Simulation summary

crystal	symmetry	functional	bulk modulus [GPa]
ZnLa₂	Cmcm, #63	r2SCAN meta-GGA	38
Y3LuAl4	Im-3m	GGA-PBEsol	69
Sr₂ScO₄	I4/mmm, #139	SevenNet-0 (machine-learned potential)	113
Pt₅AlSn	P4/mmm, #123	GGA-PBEsol	203
ordered CdS₀.₆₂₅Te₀.₃₇₅	P3m1, #156	GGA-PBEsol	51
LaWN₃	P2₁/m, #11	r2SCAN meta-GGA	103
CaAl₂S₄	R3̄m, #166	DFT-LDA	44
Sn₅C₃Ge₂	I4̄m2, #119	HSE06 hybrid DFT	95
CsScMnCl₆	P312, #149	GGA-PBEsol	17
RuGe₂	I4/mcm, #140	HSE06 hybrid DFT	180
KSrSCl	R3m	GGA-PBEsol	27
Y₂S₂Se	Immm, #71	GGA-PBEsol	54
Mg₄Cu₃AgAl₄	P2/m, #10	EAM (force field)	83
Ti₂TaRh	P4/mmm, #123	HSE06 hybrid DFT	187
Cd₇S₄Te₃	R3m, #160	GGA-PBEsol	50
CuHf₂Sb₃	P4̄m2, #115	r2SCAN meta-GGA	101
CaBiO₃	R3, #146	SevenNet-0 (machine-learned potential)	82
Mg₂In₂Se₅	P3̄m1, #164	PET-MAD-S 1.6+D3(BJ) (machine-learned potential)	41
cubic RuTe₂	-	GGA-PBEsol	132
Mg2Ga2S3Te2	P-3m1	rev-vdW-DF2	36
ordered In₀.₂Ga₀.₈P	I4̄, #82	PET-OMAD-S (machine-learned potential)	76
GaAl2BAs4	Amm2	GFN1-xTB (tight binding)	76
MgZrPbO₅	P1̄, #2	GGA-PBEsol	138
MnFe₂Hf₃Sb₆	P3̄1m, #162	GGA-PBEsol	126